DFT results

crystal, space group, case, method, remark, surface energy [J/m²], measured
W, Im-3m, "(110) surface, 11.2 Å film", PET-MAD-S 1.6 (machine-learned potential), -, 3.52, W (Im-3m): mean surface energy 2.9 J/m² (crystal-vapor)
orthorhombic Al4BSb5, "Imm2, #44", "(100) facet, thickness t = 8.4 Å", PET-MAD-S 1.6+D3(BJ) (machine-learned potential), -, 0.79, -
CrVP2, Imm2, "(010) surface, 7.9 Å film", CHGNet 0.3.0 (machine-learned potential), -, 1.53, -
trigonal MgHg2STe2, "P3m1, #156", "(11-20) facet, thickness t = 4.5 Å", DFT-r2SCAN, -, 0.17, -
CuIn4, Ccce, "(110) surface, 8.2 Å film", r²SCAN+rVV10, doubtful: it includes the strain energy of another functional's geometry, 0.77, -
orthorhombic ordered Hf0.5Ti0.5N, "Pmmn, #59", "(001) facet, thickness t = 12.5 Å", rev-vdW-DF2, -, 3.23, -
cubic Ta, "Im-3m, #229", "(111) facet, thickness t = 6.6 Å", DFT-PBEsol, -, 3.06, "Ta (bcc, Im-3m): mean surface energy 2.8 J/m²"
tetragonal ordered In0.8Ga0.2Sb, "I-4m2, #119", "(100) facet, thickness t = 9.3 Å", MACE-MPA-0 (machine-learned potential), -, 0.39, -
tetragonal YNi2P2 (yttrium nickel phosphide), "I4/mmm, #139", "(100) facet, thickness t = 3.8 Å", DFT-PBE, doubtful: it includes the strain energy of another functional's geometry, 1.62, -
GeSiO4, C2221, "(110) surface, 15.0 Å film", DFT-PBEsol, -, 0.96, -
trigonal AuCuSb2 (gold copper antimonide), "P-3m1, #164", "(10-10) facet, thickness t = 3.7 Å", PET-OMAD-S (machine-learned potential), -, 0.41, -
rhombohedral Cd2PCl, "R3m, #160", "(11-20) facet, thickness t = 8.6 Å", DFT (LDA), doubtful: it includes the strain energy of another functional's geometry, 0.29, -
orthorhombic CuInSe2 (copper indium selenide), "Pmn2_1, #31", "(100) facet, thickness t = 6.2 Å", PET-MAD-S 1.6 (machine-learned potential), -, 0.38, -
LuOF, R-3m, "(0001) surface, 18.6 Å film", DFT-PBEsol, -, 1.15, -
CrB-type YSi, "Cmcm, #63", "(100) facet, thickness t = 8.6 Å", DFT-PBE, -, 1.61, -
monoclinic ordered RuGe0.5Si0.5, "P2_1, #4", "(100) facet, thickness t = 9.5 Å", DFT-PBEsol, -, 2.07, -
orthorhombic Ti2CSi, "Pmn2_1, #31", "(100) facet, thickness t = 7.5 Å", PET-OMat-S (machine-learned potential), -, 1.93, -
trigonal Li2ZnSi3 (lithium zinc silicide), "P3m1, #156", "(11-20) facet, thickness t = 6.1 Å", PET-OMat-S (machine-learned potential), -, 0.80, -
tetragonal Hf-Ga compound Hf2Ga, "I4/mcm, #140", "(101) facet, thickness t = 10.4 Å", DFT-r2SCAN, doubtful: it includes the strain energy of another functional's geometry, 1.99, -
Mg6SiSn2, Immm, "(001) surface, 14.0 Å film", DFT-PBEsol, -, 0.70, -
GeSi2C2Sn, Imm2, "(100) surface, 4.7 Å film", DFT-r2SCAN, -, 1.75, -
SrAl2Si2, P-3m1, "(11-20) surface, 6.3 Å film", PET-OMAD-S (machine-learned potential), -, 0.90, -
NaMnSb, P4/nmm, "(100) surface, 10.8 Å film", MACE-MPA-0 (machine-learned potential), not the ground state, 0.55, -
tetragonal YMnSi (yttrium manganese silicide), "P4/nmm, #129", "(100) facet, thickness t = 7.8 Å", DFT-PBEsol, -, 1.78, -